DFT results

r2SCAN on HSE06 geometries run on 4H-SiC in P63mc, no. 186, point defect Os(Si), 4H polytype, charge -1, spin 1/2, on the hexagonal site of Si, about Cs symmetry, nucleus: C with 3 Si at 1.85 to 1.88 Å and 1 Os at 2.00 Å, 2.0 Å from the atom with the most spin, mean of 2 alike finished: spin density integrated over the atom's Voronoi cell = 0.037 electrons
HSE06 run on monoclinic HfO2 in P21/c, no. 14, Ti(Hf)-Zr(Hf) associate, charge -2, spin 1, about C1 symmetry, nucleus: Zr with 7 O at 1.96 to 2.31 Å, part of the defect, 3.91 Å from the atom with the most spin finished: spin density integrated over the atom's Voronoi cell = 0.021 electrons, integrated s spin density inside the atomic PAW sphere = 0.002 electrons, d-orbital spin population in the atom's PAW sphere = 0.017 electrons
r2SCAN on HSE06 geometries run on diamond (C), point defect Au(C), charge -2, spin 1/2, about Cs symmetry, nucleus: C with 4 C at 1.49 to 1.57 Å, 1.49 Å from the atom with the most spin, mean of 2 alike finished: spin density integrated over the atom's Voronoi cell = -0.004 electrons
PBEsol on HSE06 geometries run on hexagonal La2O3 in P-3m1, no. 164, point defect Fe(La), charge +2, spin 7/2, about Cs symmetry, nucleus: La with 7 O at 2.34 to 2.72 Å, 3.41 Å from the atom with the most spin, mean of 2 alike (remark: not a gapped ground state in this method) finished: spin density integrated over the atom's Voronoi cell = 0.006 electrons
DD-PBE0 on HSE06 geometries run on α-Al2O3 in R-3c, no. 167, F(O)-Zr(Al) associate, charge +1, spin 1/2, about C1 symmetry, nucleus: Zr with 5 O at 1.99 to 2.16 Å and 1 F at 2.12 Å, part of the defect and with the most spin finished: spin density integrated over the atom's Voronoi cell = 0.685 electrons
DD-PBE0 on HSE06 geometries run on wurtzite GaN in P63mc, Pt on Ga's site, charge -1, spin 1, about C3v symmetry, nucleus: Pt with 4 N at 2.09 to 2.18 Å, part of the defect and with the most spin finished: spin density integrated over the atom's Voronoi cell = 1.138 electrons
HSE06 run on HfZrO4 in Pc, Ti on Hf's site next to interstitial H, polar orthorhombic phase, Hf and Zr in alternate (001) planes, charge -2, spin 1/2, about C1 symmetry, nucleus: Zr with 7 O at 2.05 to 2.25 Å, 3.42 Å from the atom with the most spin finished: spin density integrated over the atom's Voronoi cell = 0.002 electrons, integrated s spin density inside the atomic PAW sphere = 0.001 electrons, d-orbital spin population in the atom's PAW sphere = 0.001 electrons
r2SCAN on HSE06 geometries run on Si, S(Si)-H(i) associate, charge 0, spin 1/2, about C3v symmetry, nucleus: Si with 4 Si at 2.35 to 2.36 Å, 3.86 Å from the atom with the most spin, mean of 3 alike (remark: the cell is far too small for this state) finished: spin density integrated over the atom's Voronoi cell = 0.009 electrons